Calculated properties

| Formula | Symmetry | Theory | Volume [Å3/atom] |
|---|---|---|---|
| K3FrF4 | No. 65 | r2SCAN | 21.5 |